DFT results

According to Stillinger-Weber (force field), Cd6Te5Se [P31m, #157] has a Voigt–Reuss–Hill shear modulus of 21.39 GPa, a polycrystalline Young's modulus (Hill) of 55.26 GPa, an elastic stiffness c11 of 74.21 GPa, an elastic stiffness c12 of 31.10 GPa, an elastic stiffness c13 of 27.53 GPa and an elastic stiffness c33 of 77.73 GPa.